Q: What does r²SCAN give for the Mg_Cu–F_Cu defect pair in copper (Cu) (Fm-3m) (108-site supercell, 4.04 Å apart, on lattice sites 3.57 Å apart, sharing no host neighbours)?
A: The shortest fluorine-copper distance is 2.21 Å and the F off-site displacement is 0.47 Å.